DFT (PBEsol) gives the band of the C-C stretch of CH bonded to two C and Hf (mixed with the bend of CH bonded to two C and Hf; the higher in wavenumber of 2 such; 4 modes per cell) at the reacting site before the step O-Hf(C5H5)2Cl* + H2O → O-Hf(C5H5)2(OH)* + HCl (earlier: HfCp2Cl2 binds at O-H and loses Cl as HCl) on α-cristobalite SiO2(101) with 4.9 single silanols per nm² (1.6 nm² cell) (remark: such values missed their lab check in r2SCAN+rVV10) a harmonic freq. (intensity-weighted avg.) of 1378 cm^-1.